DFT results

MgO [#225], interstitial N (N_i) diffusion, path: the lowest for long-range travel, charge -1 by HSE06 hybrid DFT (remark: not checked against measurements) → activation barrier for hopping 1.44 eV
Rh(100) substrate with a pseudomorphic Fe coating by rev-vdW-DF2 (remark: the same calculation in r2SCAN+rVV10 missed its lab check on wetting) → differential formation energy per atom of monolayer 1, unstrained bulk metal reference (wetting if negative) 0.08 eV, layer-resolved formation energy per atom, ML 2, relative to unstrained bulk metal 0.07 eV, layer-resolved formation energy per atom, ML 3, relative to unstrained bulk metal 0.02 eV, Δγ = (E_ML/sub − E_sub − N E_bulk)/A 0.17 J m⁻², adsorption energy per atom of the first monolayer, free-atom reference (positive = exothermic) 4.96 eV, burial energy per atom of the first monolayer, below the substrate's top layer -0.24 eV
zinc-blende CdS [#216], Cu on the Cd site by r²SCAN with HSE06 band edges + a polaron self-interaction correction (remark: such peaks were too low in GaN; this method missed its lab check on levels) → peak emission energy E_em for electron capture at charge 0 (if radiative) 0.41 eV
hydroxylated m-HfO2(-111) surface (OH coverage: 2.3 nm⁻² terminal, 2.3 nm⁻² bridging), band of the skeletal bend at Mo bonded to five C and O (mixed with the skeletal bend at C bonded to Mo and O; skeletal bend at O bonded to C and Hf; the 2nd highest in wavenumber of 3 such; 2 modes per cell) at the reacting site after the step Mo(CO)6 → Mo(CO)5* + CO, slab model with a cell area of 1.3 nm² by rev-vdW-DF2 (remark: not checked against measurements; the product may have lower forms) → absolute IR intensity A per cell (E-field perpendicular to the surface) 9.5 km/mol
dissociation of adsorbed BHF2 into adsorbed BF2 and H on Mo(321) by harmonic transition-state theory on optB88-vdW//rev-vdW-DF2 (remark: the same calculation in rev-vdW-DF2 missed its lab check on barriers) → log10 k_fwd (s⁻¹) at 200 °C 11.8, log10 k_fwd (s⁻¹) at 300 °C 12.1, log10 k_fwd (s⁻¹) at 400 °C 12.3, log10 of the site-normalized backward rate constant in s⁻¹ at unit coverages, 300 °C 9.5, log10 γ at 300 °C, γ = reaction probability per gas-surface collision 0.0
gas-phase dissociative ionization e⁻ + SnH(OMe) → SnH⁺ + OCH3 + 2 e⁻ by B2GP-PLYP-D3(BJ)//ωB97X-D3(BJ) (remark: not checked against measurements) → thermochemical onset at 0 K 10.59 eV
amorphous Al2O3 surface with an OH density of 7.2 nm⁻², reaction [C3H4F3S]* + MoCl5 → Cl* + [C3H4F3S]MoCl4 at a full inhibitor layer of CF3C2H4SH (bound by CF3C2H4SH + OH* → C3H4SF3* + H2O; 2.7 per nm²), less one molecule per cell,, 1.11 nm² periodic slab, gas held at 10 Pa by transition-state theory on r²SCAN+rVV10 (remark: not checked against measurements; from a constrained structure, not a true saddle; one patch of a glass that a learned potential made; the products lie above the transition state; the slab has a lower form; with estimated vibrations) → activation energy for reaction out of the adsorbed state from the Arrhenius equation at 400 °C 0.62 eV, log10 of the frequency factor for reaction of the adsorbed molecule in s⁻¹ at 400 °C 13.2, log10 of the first-order rate constant for reaction of the adsorbed species, in s⁻¹, at 400 °C 8.5, log10 of the fraction of impinging molecules that react at 400 °C 0.0
Nb in place of one Ti atom 1.8 Å below the Si-terminated C54-TiSi2(111) surface, axes a < b < c by RPBE on rescaled rev-vdW-DF2 geometries (remark: the same calculation in rev-vdW-DF2 missed its lab check on pure metals; the clean surface is partly reconstructed; reference state: run without spin, though it may be magnetic) → ΔE_seg (this site minus the equivalent site at 4.7 Å depth) 0.12 eV
(CH3)3CNH2 adsorbed on the Ru(0001) surface with 2.5 preadsorbed acetylacetonate ligands per nm², 1.59 nm² cell, acac: acetylacetonate by rev-vdW-DF2 (remark: this method missed its lab check on clean surfaces; the clean surface's cell may differ in width) → change in adsorption energy relative to the clean surface (positive = weaker binding) 0.52 eV
cuprite Cu2O, C on the Cu site, Δμ_C = 0 eV, Δμ_Cu = 0 eV, relative to the elemental phases by r²SCAN with HSE06 band edges + a hydrogenic model with r²SCAN's band mass (remark: not checked against measurements) → defect formation energy ΔH_D,q (q = 0, E_F = E_V) 4.56 eV
reaction Ir(acac)(CO)2(g) + 12 O3(g) → Ir(s) + 7 CO2(g) + 3/2 H2(g) + 12 O2(g) + 2 H2O(g), acac: acetylacetonate by ωB97M-V with measured sublimation enthalpies (remark: this method missed its lab check) → change in enthalpy on reaction, ΔH, at 298 K -48.84 eV
amorphous indium gallium zinc oxide with an atomic ratio of In:Ga:Zn = 4:2:3, O atom (bonded to 4 In; 3.91 Å from the defect) at interstitial H (charge -1; as H on metal; nearest metals In at 2.0 Å, In at 2.0 Å, In at 2.3 Å, Zn at 3.0 Å and Zn at 3.0 Å) by r2SCAN meta-GGA (remark: such values missed their lab check; a learned potential made the glass; usually not the lowest form at this charge; includes a lasting rearrangement of the glass) → ¹⁷O QCC (C_Q) 2.26 MHz, asymmetry parameter η of the electric field gradient tensor 0.36
the gas-phase dissociation Mo(CO)4(NMe3) → Mo(CO)3(NMe3) + CO by r²SCAN-D4//ωB97X-D3(BJ) (remark: not checked against measurements) → ΔE_diss(0 K) 1.69 eV
wurtzite AlN alloyed with Mg and Ti at 8.33% and 8.33% of the cation sites, respectively, (0001)-oriented film at +2% biaxial strain, single Al40Mg4Ti4N48 special quasirandom structure by DFT (PBEsol) (remark: not checked against measurements) → lattice parameter a 3.219 angstrom, unit-cell dimension along the c axis 4.896 angstrom
amorphous InGaZnO4, Zn atom (bonded to 4 O; 2.60 Å from the defect) at an O vacancy holding one H (charge +1; as H on metal; the missing O was bonded to 2 Ga and 2 Zn; nearest metals Zn at 1.7 Å, Ga at 1.7 Å, Ga at 2.3 Å, Zn at 2.6 Å and Zn at 3.6 Å) by r2SCAN meta-GGA (remark: such values missed their lab check; a learned potential made the glass) → ⁶⁷Zn quadrupole coupling constant (C_Q) 41.1 MHz, asymmetry parameter η of the electric field gradient tensor 0.26
amorphous indium gallium zinc oxide with an atomic ratio of In:Ga:Zn = 1:1:2, O atom (neighbours Zn at 1.88 Å (which has 4 O), In at 2.18 Å (6 O), In at 2.18 Å (6 O), In at 2.27 Å (6 O); 2.42 Å from the defect) with the most spin in its sphere at interstitial H (charge 0; as H on metal; nearest metals Zn at 1.7 Å, In at 1.8 Å, Zn at 2.7 Å, Ga at 3.3 Å and In at 3.4 Å) by HSE06 on r²SCAN geometries (remark: a learned potential made the glass; the structure isn't a minimum in HSE06; this form is never the stable one in HSE06) → s-projected atomic spin population (PAW sphere) 0.005 electrons, α minus β p-electron population in the atom's PAW sphere 0.258 electrons
B2 RhMg by r²SCAN + Boltzmann transport (remark: this method missed its lab check) → phonon-limited electrical resistivity at 295 K 4.22 micro-ohm cm, phonon-limited electrical resistivity at 373 K 5.43 micro-ohm cm, phonon-limited electrical resistivity at 673 K 10.2 micro-ohm cm
lanthanum-doped wurtzite AlN (8.33% of cation sites), single-domain (0001) epitaxial film, +1% biaxial strain, alloy modeled by one Al44La4N48 SQS by r2SCAN meta-GGA (remark: not checked against measurements) → stiffness tensor element c11 321 GPa, stiffness tensor element c12 120 GPa, stiffness tensor element c13 104 GPa, stiffness tensor element c33 315 GPa, stiffness tensor element c44 102 GPa
Si30B8O72 model of borosilicate glass with four B for every 15 Si, reaction B-O + HF → B-F + H-O of one molecule with one B-O bond, min. found across such bonds by PBE0-D3(BJ) on r²SCAN+rVV10 geometries (remark: the same calculation in r2SCAN+rVV10 missed its lab check on reaction energies; the glass is a bond-switching model) → energy change on reaction, starting from the free gas and the gas-free glass (negative when favoured) -0.92 eV
a-In-Ga-O (cation ratio In:Ga = 1:5), Ga atom (neighbours O at 1.89, 1.90, 1.96, 1.97 and 2.05 Å; nearest metal Ga at 2.89 Å), melt-quench model no. 1, without defects by LAK ΔSCF on r²SCAN geometries (remark: not checked against measurements; a learned potential made the glass) → Ga 2p core-level binding energy shift relative to the Ga average in the defect-free film -0.04 eV
decomposition of adsorbed CH3C(CH)CH3 to adsorbed CH3C(CH)CH2 and adsorbed H on the silicon-terminated (10-11) face of hexagonal MoSi2 by harmonic transition-state theory on r²SCAN+rVV10//rev-vdW-DF2 (remark: the same calculation in rev-vdW-DF2 missed its lab check on barriers; the barrier may be too low, as DFT didn't follow the whole path) → log10 k_fwd (s⁻¹) at 200 °C 2.1, log10 k_fwd (s⁻¹) at 300 °C 4.0, log10 k_fwd (s⁻¹) at 400 °C 5.4, log10 of the site-normalized backward rate constant in s⁻¹ at unit coverages, 300 °C -0.4
fluorinated β-Ga2O3(010) with 11.6 F/nm², ligand transfer F* + SiCl4 → Cl* + SiFCl3, which hands Cl to a top Ga atom (originally bonded to 3 F and 2 O), in-plane supercell area: 1.37 nm2 by r²SCAN+rVV10 (remark: the surface is metastable, as it has a lower form) → chlorine-gallium distance in the transition-state geometry, for the bond that forms 2.26 angstrom, silicon-fluorine distance in the transition-state geometry, for the bond that forms 1.70 angstrom, r(Si-Cl) at the TS, bond broken 2.69 angstrom, lower bound on ν‡, the imaginary frequency at the saddle point 115 cm-1
N2H4-adsorbed α-cristobalite SiO2 (101) surface, 4.9 single silanol groups/nm², non-dissociative adsorption, θ = 0.61 nm⁻² by r²SCAN+rVV10 → Bader charge on the adsorbate (net, positive for electron loss) 0.12 e, vacuum level shift ΔE_vac due to adsorption -0.65 eV
stack of two antiparallel ZrSe2 monolayers slipping from the AbC AcB to the AbC BaC stacking sequence, at 1 GPa vertical pressure, sites listed from the bottom up, capitals for anions by r²SCAN+rVV10 (remark: not checked against measurements) → shear domain wall energy (Frenkel-Kontorova model) 0.776 eV/nm, Frenkel-Kontorova tensile soliton energy 1.219 eV/nm, tensile domain wall width (Frenkel-Kontorova model) 5.92 nm